Benchmark for U2Co3Al (P63/mmc)

### Lattice constant a
| source | value | notes |
|---|---|---|
| PBEsol | 5.054 Å | calculated |
| experiment | 5.12 Å | MgZn2 type |

### Lattice constant c
| source | value | notes |
|---|---|---|
| PBEsol | 7.581 Å | calculated |
| experiment | 7.693 Å | MgZn2 type |

### Density
| source | value | notes |
|---|---|---|
| r²SCAN | 12.91 g/cm³ | calculated |
| PBEsol | 13.46 g/cm³ | calculated |
| PBE | 12.89 g/cm³ | calculated |
| experiment | 12.97 g/cm³ | MgZn2 type, X-ray density |